Simulation summary

hafnium carbodiimide (space group Pbcn, no. 60) by r2SCAN+rVV10 → net magnetic moment 0.00 μB per atom